First-principles data

[r2SCAN-D4/SMD//B3LYP-D4] reaction in water in which HF, acting with HCl, cleaves the Si–O bond of a SiF3-OSi(OH)3 cluster used to model SiO2, 3 extra explicit H2O, [preassociated etchant] = 1 M, associative mechanism (remark: this method missed its lab check): Gibbs energy barrier at 25 °C (largest rise from the reactants or any minimum reached first) = 26.7 kJ/mol, log10 of the Eyring rate per bond in s⁻¹ (25 °C, 1 mol/L of preassociated etchant) = 8.1
[r2SCAN+rVV10] a-Al2O3 with 7.2 OH/nm², etch step *Al + *OH + HF(g) + H2O(g) → *Al-F + H2O(g) + H2O(g) (HF turning OH into H2O, with H2O as the proton's relay), 1.11 nm² slab cell (remark: one patch of a glass that a learned potential made; the surface is metastable, as it has a lower form): Al-F distance at the transition state (a bond that the reaction forms) = 2.63 Å, O-H distance at the transition state (a bond that the reaction forms, shorter of two) = 1.44 Å, O-H distance at the transition state (a bond that the reaction forms, longer of two) = 2.01 Å, F-H distance at the transition state (a bond that the reaction breaks) = 1.01 Å, O-H distance at the transition state (a bond that the reaction breaks) = 0.97 Å, O-Al distance at the transition state (a bond that the reaction breaks) = 1.76 Å
[optB88-vdW//rev-vdW-DF2] reaction Ru(EtCp)(dmpd)* → Ru(EtCp)* + dmpd* on Ru(0001) precovered with 1.3 dmpd per nm², 1.59 nm² cell, dmpd: 2,4-dimethylpentadienyl (remark: the same calculation in rev-vdW-DF2 missed its lab check on clean surfaces' barriers; any barrier to entering the layer is left out; only an estimate, as no saddle converged): energy of the transition state relative to the gas-phase reactant = -0.17 eV
[transition-state theory on rev-vdW-DF2//r2SCAN+rVV10] amorphous TiO2 with 4.1 OH per nm², RuO4 adsorbed, 1.46 nm² cell, gas at 10 Pa (remark: not checked against measurements; one patch of a glass that a learned potential made): log10 of the equilibrium fractional coverage by the intact molecule, ignoring reactions (250 °C) = -8.6
[scalar-relativistic r2SCAN] single gas-phase pair of neutral Mn and Fe atoms, spin treatment: unrestricted, state: lowest found: expectation value of S² (1.8 Å apart) = 5.41, expectation value of S² (2 Å apart) = 24.89, expectation value of S² (2.2 Å apart) = 24.93
[transition-state theory on PBEsol] a single Ir adatom at a B step (with a triangular microfacet), with Ru in every second site of its edge, of Ir(111) (remark: the same calculation in r2SCAN+rVV10 missed its lab check on barriers; the added element's arrangement is assumed): rate per path of hopping on the terrace (25 °C) = 120000 s⁻¹, rate per path of hopping on the terrace (100 °C) = 3.6e+06 s⁻¹, rate per path of hopping on the terrace (250 °C) = 1.7e+08 s⁻¹, rate per path of hopping on the terrace (400 °C) = 1.4e+09 s⁻¹
[r²SCAN] β-Ga2O3 (C2/m) with Ce on 8.33% of the Ga sites (3.2×10²¹ cm⁻³), periodic array of neutral dopants, site beside 6 O, at the undoped r2SCAN lattice, no spin-orbit coupling (remark: not checked against measurements; dopant states pin the Fermi level, so the carrier count is an estimate): shift of the valence band edge on doping (aligned at the host's cores) = -0.068 eV, spectral weight kept by the valence band edge = 55 %, share of the valence band edge on Ce = 2.5 %, spin splitting of the valence band edge (minority minus majority) = 0.004 eV, shift of the conduction band edge on doping (aligned at the host's cores) = 0.288 eV, spectral weight kept by the conduction band edge = 80 %
[r2SCAN+rVV10] Si27C18O45H54 supercell representing low-k OSG (SiCOH) with 2 terminal methyls per 3 Si, reaction Si-O + HBr → Si-Br + H-O of one molecule with one Si-O bond, one site selected for low final-state energy, d(Si–O) = 1.64 Å, ∠Si–O–Si = 134°, attacked Si with 3 O and 1 C neighbors, leaving O with 2 Si (remark: the glass is a bond-switching model): zero-point correction to the energy of the molecule beside the bond before it reacts (relative to the free gas and the empty glass) = 0.05 eV, zero-point correction to the reaction energy (from the free gas and the empty glass) = 0.12 eV